Computed values

Formula	Method	Remark	Result	measured
Zn2SnO4 (101) [Imma] [spinel (111)]/CaSnO3 (01-12) [R-3]	r2SCAN+rVV10 with HSE06 band edges	-	valence band offset ΔE_v (positive if lower in CaSnO3) 0.68 eV; conduction band offset ΔE_c (positive if lower in CaSnO3) -1.30 eV	-
Sb2S3 (100) [Pnma]/ZnGeN2 (010) [Pna2_1]	r2SCAN+rVV10 with HSE06 band edges	-	valence band offset ΔE_v (positive if lower in ZnGeN2) 1.05 eV; conduction band offset ΔE_c (positive if lower in ZnGeN2) -0.43 eV	-
Cu2ZnSnS4 (100) [I-4]/ZnS (100) [F-43m]	r2SCAN+rVV10 with HSE06 band edges	-	valence band offset ΔE_v (positive if lower in ZnS) 0.95 eV; conduction band offset ΔE_c (positive if lower in ZnS) -1.13 eV	-
P63/mmc Sc2O2S(0001) on R-3m RbHoSe2(0001)	r2SCAN+rVV10 with HSE06 band edges	4f levels left out	valence band offset ΔE_v (positive if lower in RbHoSe2) -2.86 eV; conduction band offset ΔE_c (positive if lower in RbHoSe2) -2.19 eV	-
Sr4P2O (101) [I4/mmm]/Ca4As2O (001) [I4/mmm]	r2SCAN+rVV10 with HSE06 band edges	-	valence band offset ΔE_v (positive if lower in Ca4As2O) -0.04 eV; conduction band offset ΔE_c (positive if lower in Ca4As2O) 0.00 eV	-
AlGaAs2 (100) [P-4m2] [zincblende (110)]/CuInSe2 (110) [I-42d]	HSE06	not checked against measurements	valence band offset ΔE_v (positive if lower in CuInSe2) 0.03 eV; conduction band offset ΔE_c (positive if lower in CuInSe2) 1.06 eV	-
Al2O3 (0001) [R-3c]/PbTe (111) [Fm-3m]	r2SCAN+rVV10 with HSE06 band edges	-	valence band offset ΔE_v (positive if lower in PbTe) -2.31 eV	-
SrMg2Bi2 (10-11) [P-3m1]/SiO2 (101) [I-42d]	r2SCAN+rVV10 with HSE06 band edges	-	valence band offset ΔE_v (positive if lower in SiO2) 5.99 eV; conduction band offset ΔE_c (positive if lower in SiO2) -1.27 eV	-
Zn3Mo2O9 (10-2) [P2_1/m]/Ta2O5 (111) [C2/c]	r2SCAN+rVV10 with HSE06 band edges	-	valence band offset ΔE_v (positive if lower in Ta2O5) 0.27 eV; conduction band offset ΔE_c (positive if lower in Ta2O5) -0.01 eV	-
CuRhO2 (10-14) [R-3m]/BaS3 (100) [P-42_1m]	r2SCAN+rVV10 with HSE06 band edges	-	valence band offset ΔE_v (positive if lower in BaS3) 0.82 eV; conduction band offset ΔE_c (positive if lower in BaS3) 0.66 eV	-
Fm-3m CeO2(111) on I4/mcm CsN3(100)	r2SCAN+rVV10 with HSE06 band edges	-	valence band offset ΔE_v (positive if lower in CsN3) -0.42 eV; conduction band offset ΔE_c (positive if lower in CsN3) -2.34 eV	-
BaTiO3 (100) [P4mm]/Ge (100) [Fd-3m]	r2SCAN+rVV10 with HSE06 band edges	this method missed its lab check	valence band offset ΔE_v (positive if lower in Ge) -3.08 eV; conduction band offset ΔE_c (positive if lower in Ge) -0.47 eV	the interface of Ge with BaTiO3: conduction band offset = 0.1 eV (in size, approximate; epitaxial a-axis film on Ge with half-monolayer Sr template)